First-principles data

We ran MACE-MPA-0 (machine-learned potential) on La2GaAlSe6 [#12] (remark: doubtful: it relaxed to a cell whose proportions differ from the given one's by over 8%) and found that its frequency of the lowest Γ-point optical mode (negative values denote imaginary frequencies) is -87.40 cm⁻¹.

We ran PBE on a sheet of BiCl3 (on the lattice of YCl3) and found that its frequency of the lowest Γ-point optical mode (negative values denote imaginary frequencies) is 38.36 cm⁻¹.

When rhombohedral LiNbO3 [#161] (-1.5% (0001) biaxial strain) is calculated with LDA, the frequency of the lowest Γ-point optical mode (negative values denote imaginary frequencies) is 159.8 cm⁻¹.

We ran PBEsol on NbP [#109] (+1.6% (001) biaxial strain) and found that its frequency of the lowest Γ-point optical mode (negative values denote imaginary frequencies) is 177.0 cm⁻¹.